Calculated properties

Crystal & Space group & Theory & T$_{c}$ (μ* = 0.10) [K] & T$_{c}$ (μ* = 0.16) [K] \\
\hline
Cu$_{3}$AsSe$_{4}$ & #215 & DFT (r2SCAN) & 0.10 & 0.00 \\
indium triphosphide (InP$_{3}$) & #166 & DFT (r2SCAN) & 0.00 & 0.00 \\